Calculated properties

MgTa<sub>4</sub>C<sub>5</sub> in I4/m by DFT (r2SCAN) → net moment 0.00 μB per atom
Cr<sub>3</sub>Te<sub>2</sub>Se<sub>2</sub> in C2/m by DFT (r2SCAN) → net moment 1.43 μB per atom
Na<sub>6</sub>LiScAl<sub>2</sub>Sn<sub>2</sub>O<sub>12</sub> in C2/m by DFT (r2SCAN) → net moment 0.00 μB per atom
BeGa<sub>2</sub>SiN<sub>4</sub> in I-42m by DFT (r2SCAN) → net moment 0.00 μB per atom
KInZr<sub>2</sub>Te<sub>4</sub> in R-3m by DFT (r2SCAN) (remark: the magnetic order is undecided) → net moment 0.15 μB per atom
corundum-type V<sub>2</sub>O<sub>3</sub> by r²SCANh (remark: the magnetic order is undecided) → net moment 0.00 μB per atom
Ni2Pt2Zn3Ge in P4/mmm by DFT (r2SCAN) → net moment 0.00 μB per atom
AgZn<sub>2</sub>InS<sub>4</sub> in Pc by hybrid DFT (HSE06) → net moment 0.00 μB per atom
Ca<sub>6</sub>BeTh<sub>6</sub>F<sub>30</sub> in R-3 by r²SCAN+rVV10 → net moment 0.00 μB per atom
Ti3Si2 in P4/mbm by DFT (r2SCAN) → net moment 0.00 μB per atom
Ta<sub>8</sub>SbSe in P4 by DFT (r2SCAN) → net moment 0.00 μB per atom
Sc3TiC2 in P63/mmc by DFT (r2SCAN) (remark: the magnetic order is undecided) → net moment 0.11 μB per atom
InGa<sub>3</sub>S<sub>5</sub> in R32 by r²SCAN+rVV10 → net moment 0.00 μB per atom
ZrMoN<sub>2</sub> in P6<sub>3</sub>/mmc by DFT (r2SCAN) → net moment 0.00 μB per atom
GaZr<sub>4</sub>N<sub>4</sub> in R3m by DFT (r2SCAN) → net moment 0.00 μB per atom
Fe3GaGe2 in P6/mmm by DFT (r2SCAN) → net moment 0.00 μB per atom
FeGa3 in P42/mnm by DFT (r2SCAN) → net moment 0.00 μB per atom
VCo<sub>2</sub>Bi in I4/mmm by DFT (r2SCAN) → net moment 0.00 μB per atom
Ti2NiAg2 in I4/mmm by DFT (r2SCAN) (remark: the magnetic order is undecided) → net moment 0.46 μB per atom
Rb<sub>6</sub>Al<sub>3</sub>H<sub>4</sub>F<sub>11</sub> in P4/mmm by DFT (r2SCAN) → net moment 0.00 μB per atom
ZnUO4 in Pbcn by DFT (r2SCAN) → net moment 0.00 μB per atom
Ba<sub>4</sub>Sb<sub>6</sub>O<sub>19</sub> in I4<sub>1</sub>/amd by DFT (r2SCAN) → net moment 0.00 μB per atom
W7PoO24 in P1 by r²SCAN+U → net moment 0.00 μB per atom
Ga<sub>2</sub>S<sub>3</sub> in P-3c1 by r²SCAN+rVV10 → net moment 0.00 μB per atom
BiTe in P-3m1 by DFT (PBEsol) → net moment 0.00 μB per atom
MgNb<sub>12</sub>PbSi<sub>4</sub>C<sub>6</sub> in P-6 by DFT (r2SCAN) → net moment 0.00 μB per atom
Cs<sub>2</sub>La<sub>4</sub>O<sub>4</sub>Te<sub>3</sub> in I4/mmm by DFT (r2SCAN) → net moment 0.00 μB per atom
YPtAs in P6<sub>3</sub>/mmc by DFT (r2SCAN) → net moment 0.00 μB per atom
Cs<sub>2</sub>Pd<sub>9</sub>Pt<sub>4</sub>Rh<sub>2</sub>Te<sub>30</sub> in P-31m by DFT (r2SCAN) → net moment 0.00 μB per atom
Ca<sub>2</sub>TaN<sub>3</sub> in Cmc2<sub>1</sub> by DFT (r2SCAN) → net moment 0.00 μB per atom
GeNb<sub>6</sub>O<sub>16</sub> in C2/c by DFT (r2SCAN) → net moment 0.00 μB per atom
YCu<sub>31</sub>O<sub>48</sub> in R3 by r²SCAN+U → net moment 0.03 μB per atom